Computed values

DD-PBE0 on r2SCAN+rVV10 geometries predicts that perovskite SrTiO3:Zr (4 Zr_Ti per 8 f.u.) (one quasi-random cell, stress-free, space group Cc) (remark: not checked against measurements) has a computed band gap of 4.4 eV. PBEsol predicts that tetragonal P42/nmc Hf0.5Zr0.5O2 with Ge substituting 6.25% of the cations (clamped to the polar phase's (001) plane at -3% biaxial strain, in its own lowest orientation, one quasi-random Hf15Zr15Ge2O64 cell) (remark: not checked against measurements; the tetragonal cell is distorted, and is tetragonal only on average) has a computed band gap (counting any defect levels) of 4.2 eV. G0W0@PBEsol on r2SCAN+rVV10 geometries predicts that TiO2 in its rutile form ((100) film at -1% biaxial strain, space group Pnnm) (remark: not checked against measurements) has a computed band gap of 3.6 eV. HSE06 on r2SCAN+rVV10 geometries gives Sr-doped polar orthorhombic ZrO2 (Pca2₁) with Sr on 3.12% of cation sites and charge-compensating vacancies on 1.56% of O sites ((001) film at +1% biaxial strain, one quasi-random Zr31SrO63 cell, lowest unconstrained path found for polarization reversal in 32 formula units) a computed band gap (at the transition state) of 5.1 eV. HSE06 on r2SCAN+rVV10 geometries gives tetragonal (P42/nmc) Hf0.5Zr0.5O2:Er with Er at a cation-site fraction of 6.25% and compensating V_O at an O-site fraction of 1.56% (clamped to the polar phase's (001) plane at 0% biaxial strain, in its own lowest orientation, one quasi-random Hf15Zr15Er2O63 cell) (remark: not checked against measurements; the tetragonal cell is distorted, and is tetragonal only on average; 4f levels left out) a computed band gap (counting any defect levels) of 5.8 eV. r2SCAN+rVV10 predicts that wurtzite AlN with Zn on 8.33% of the cation sites and Zr on 8.33% of the cation sites (stress-free, one quasi-random Al40Zn4Zr4N48 cell) (remark: the same calculation in HSE06 missed its lab check) has a computed band gap (counting any defect levels) of 2.7 eV. HSE06 on r2SCAN+rVV10 geometries predicts that wurtzite AlN doped with 16.7% Lu on the cation sites ((0001) film at -2% biaxial strain, one quasi-random Al40Lu8N48 cell, lowest unconstrained path found for polarization reversal in 48 formula units) has a computed band gap (at the transition state) of 4.4 eV. r2SCAN+rVV10 gives antipolar orthorhombic (Pbca) HfO2 co-doped with 12.5 cat.% Ga and 12.5 cat.% Ta (stress-free, one quasi-random Hf24Ga4Ta4O64 cell) (remark: not checked against measurements) a computed band gap (counting any defect levels) of 4.0 eV. LDA predicts that wurtzite-type GaN with magnesium substituted on 8.33% and silicon on 8.33% of the cation sites ((0001) film at 0% biaxial strain, one quasi-random Ga40Mg4Si4N48 cell) (remark: the same calculation in HSE06 missed its lab check) has a computed band gap (counting any defect levels) of 2.0 eV. HSE06 on r2SCAN+rVV10 geometries gives the P42/nmc tetragonal modification of ZrO2 (clamped to the polar phase's (111) plane at +3% biaxial strain, in its own lowest orientation) (remark: not checked against measurements; the tetragonal cell is distorted, and is tetragonal only on average; the atoms moved further after the cell was relaxed, which leaves some stress) a computed band gap of 5.5 eV. HSE06 on r2SCAN+rVV10 geometries gives Ce-doped monoclinic Hf0.5Zr0.5O2 (P21/c) with 6.25% of cation sites substituted (clamped to the polar phase's (001) plane at -3% biaxial strain, in its own lowest orientation, one quasi-random Hf15Zr15Ce2O64 cell) (remark: not checked against measurements) a computed band gap (counting any defect levels) of 4.4 eV. HSE06 gives monoclinic (P21/c) ZrO2 with N on 1.56% of the anion sites and F on 1.56% of the anion sites (stress-free, Zr32O62NF cell) (remark: not checked against measurements) a computed band gap (counting any defect levels) of 5.0 eV. HSE06 on r2SCAN+rVV10 geometries gives Ca/O co-substituted wurtzite AlN (4.17% of cation sites Ca, 4.17% of anion sites O) (stress-free, one quasi-random Al46Ca2N46O2 cell, lowest unconstrained path found for polarization reversal in 48 formula units) a computed band gap (at the transition state) of 4.7 eV. HSE06 gives wurtzite Al0.83Sc0.17N doped with 12.5% Gd on the cation sites (stress-free, one quasi-random Al34Sc8Gd6N48 cell) (remark: this method missed its lab check; 4f levels left out) a computed band gap (counting any defect levels) of 4.3 eV. HSE06 on r2SCAN+rVV10 geometries gives wurtzite Zn0.67Mg0.33O with titanium substituted on 2.08% of cation sites and a compensating cation-vacancy concentration of 2.08% of cation sites (stress-free, one quasi-random Zn30Mg16TiO48 cell) (remark: this method missed its lab check) a computed band gap (counting any defect levels) of 3.0 eV. HSE06 on r2SCAN+rVV10 geometries predicts that Y-doped m-HfO2 (space group P21/c), 6.25 cat.% Y, with 1.56% compensating and 3.12% uncompensated vacancies on the O sites (stress-free, one quasi-random Hf30Y2O61 cell) (remark: not checked against measurements) has a computed band gap (counting any defect levels) of 1.6 eV. DD-PBE0 on r2SCAN+rVV10 geometries predicts that anatase TiO2 with 1 Si for Ti in 8 formula units ((101) film at 0% biaxial strain, space group P-42m) (remark: not checked against measurements) has a computed band gap of 3.2 eV. r2SCAN predicts that Al-doped polar orthorhombic HfO2 (Pca2₁) with Al on 6.25% of cation sites and charge-compensating vacancies on 1.56% of O sites (clamped to the polar phase's (111) plane at -2% biaxial strain, in its own lowest orientation, one quasi-random Hf30Al2O63 cell) (remark: not checked against measurements; the best-oriented polar phase is strongly distorted) has a computed band gap (counting any defect levels) of 4.5 eV. r2SCAN predicts that wurtzite BeO doped with 4.17% Mg on the cation sites (stress-free, one quasi-random Be46Mg2O48 cell) (remark: the same calculation in HSE06 missed its lab check) has a computed band gap (counting any defect levels) of 8.1 eV. r2SCAN gives tetragonal (P42/nmc) Hf0.5Zr0.5O2:Gd with Gd at a cation-site fraction of 6.25% and compensating V_O at an O-site fraction of 1.56% (clamped to the polar phase's (001) plane at 0% biaxial strain, in its own lowest orientation, one quasi-random Hf15Zr15Gd2O63 cell) (remark: not checked against measurements; 4f levels left out) a computed band gap (counting any defect levels) of 4.6 eV. PBEsol predicts that polar orthorhombic (Pca21) HfO2 with Mg on 3.12% of the cation sites and compensating vacancies on 1.56% of the O sites ((001) film at -2% biaxial strain, one quasi-random Hf31MgO63 cell) (remark: not checked against measurements) has a computed band gap (counting any defect levels) of 3.8 eV. HSE06 on r2SCAN+rVV10 geometries predicts that zinc-blende Al0.75Sc0.25N co-doped with 8.33% Zn on the cation sublattice and 8.33% O on the anion sublattice (stress-free, one quasi-random Al32Sc12Zn4N44O4 cell) (remark: this method missed its lab check) has a computed band gap (counting any defect levels) of 3.9 eV. PBEsol predicts that wurtzite-type AlN with magnesium substituted on 25% and vanadium on 12.5% of the cation sites (stress-free, one quasi-random Al30Mg12V6N48 cell) (remark: the same calculation in HSE06 missed its lab check) has a computed band gap (counting any defect levels) of 0.4 eV. HSE06 on r2SCAN+rVV10 geometries predicts that wurtzite AlN with Dy on 33.3% of the cation sites (stress-free, one quasi-random Al32Dy16N48 cell, lowest unconstrained path found for polarization reversal in 48 formula units) (remark: 4f levels left out) has a computed band gap (at the transition state) of 3.6 eV.